DFT results

We ran PBEsol+DMFT on cobalt replacing iridium in rutile IrO2 (dopant: Co, 25%) and found that its largest lasting moment of a d shell in the paramagnet is 0.134 μB and its largest instantaneous moment of a d shell is 1.230 μB.
We ran mBEEF on silver replacing germanium (next to 6 Pd and 3 Ti) in titanium palladium germanide (TiPdGe) (P-62m, #189) (1 out of 9) (remark: doubtful: the average over energy may be far from the value at the Fermi level itself, and can even change the other way) and found that its density of states within about 0.4 eV of the Fermi level is 0.631 states/eV per atom.
We ran HSE06 on the (100) surface plane of iron aluminum boride (Fe3Al2B2) (Cmmm, #65) (7.2 Å thin film) (remark: doubtful) and found that its work function is 4.21 eV.
When Cd2Zn3S2Se3 (R3m, #160) is calculated with PET-OMAD-S (machine-learned potential), the elastic constant C44 is 20.29 GPa, the Poisson's ratio (Hill average) is 0.331, the longitudinal speed of sound in a polycrystal is 4.219 km/s, the transverse speed of sound in a polycrystal is 2.122 km/s and the elastic Debye temperature is 248.2 K.